crystal, case, theory, remark, result
"ZnEt2 adsorbed on 4H-SiC(0001), with one OH on each top Si atom", "coverage 0.56 per nm², intact", r²SCAN+rVV10, an idealized termination, deformation energy of the surface 0.01 eV; deformation energy of the adsorbate 0.01 eV; interaction energy of the deformed adsorbate and surface -0.53 eV; nonlocal dispersion term of the adsorption energy -0.34 eV
"atomic N adsorbed on a free monolayer of MoS2, with one top S in 16 missing", coverage 0.72 per nm², r²SCAN+rVV10, -, deformation energy of the surface 0.18 eV; interaction energy of the deformed adsorbate and surface -6.07 eV; nonlocal dispersion term of the adsorption energy -0.14 eV; zero-point energy change on adsorption 0.10 eV; highest harmonic wavenumber of the adsorbate 578 cm-1
GaEt3 adsorbed on bare TiN(100), "coverage 0.86 per nm², intact", r²SCAN+rVV10, -, deformation energy of the surface 0.16 eV; deformation energy of the adsorbate 0.70 eV; interaction energy of the deformed adsorbate and surface -2.58 eV; nonlocal dispersion term of the adsorption energy -0.75 eV
"NH3 adsorbed on fluorinated bixbyite Y2O3(111), with 9.3 F per nm²", "coverage 0.52 per nm², intact", r²SCAN+rVV10, one of several forms of this termination, deformation energy of the surface 0.10 eV; deformation energy of the adsorbate 0.00 eV; interaction energy of the deformed adsorbate and surface -1.11 eV; nonlocal dispersion term of the adsorption energy -0.11 eV; zero-point energy change on adsorption 0.10 eV; highest harmonic wavenumber of the adsorbate 3588 cm-1
HF on fluorinated cubic bixbyite In2O3(111) with F_br at 3.4 nm⁻², "coverage 0.56 per nm², intact", r²SCAN+rVV10, "partly dissociated, with a bond stretched by over 18%; at best metastable, as a reacted form is lower in r2SCAN+rVV10; a bond of the surface opens", deformation energy of the surface 0.95 eV; deformation energy of the adsorbate 1.11 eV; interaction energy of the deformed adsorbate and surface -3.22 eV; nonlocal dispersion term of the adsorption energy -0.09 eV; zero-point energy change on adsorption 0.05 eV; highest harmonic wavenumber of the adsorbate 1620 cm-1
"RuCp2 adsorbed on Si(100)-(2×1), with one H on each dimer atom", "coverage 0.85 per nm², intact", r²SCAN+rVV10, -, deformation energy of the surface 0.00 eV; deformation energy of the adsorbate 0.00 eV; interaction energy of the deformed adsorbate and surface -0.52 eV; nonlocal dispersion term of the adsorption energy -0.41 eV
"H2Se adsorbed on hydroxylated monoclinic ZrO2(-111), with 4.5 bridging OH per nm²", "coverage 0.75 per nm², intact", r²SCAN+rVV10, "at best metastable, as a reacted form is lower in r2SCAN+rVV10", deformation energy of the surface 0.09 eV; deformation energy of the adsorbate 0.01 eV; interaction energy of the deformed adsorbate and surface -0.78 eV; nonlocal dispersion term of the adsorption energy -0.21 eV; zero-point energy change on adsorption 0.07 eV; highest harmonic wavenumber of the adsorbate 2404 cm-1
"WF6 adsorbed on GaN(0001), with OH on three in four of the top Ga atoms and H2O on the rest", "coverage 0.95 per nm², intact", r²SCAN+rVV10, "the slab has an unscreened polarization field; the surface is metastable, as it has a lower form; a bond of the surface opens", deformation energy of the surface 2.98 eV; deformation energy of the adsorbate 3.60 eV; interaction energy of the deformed adsorbate and surface -8.30 eV; nonlocal dispersion term of the adsorption energy -0.42 eV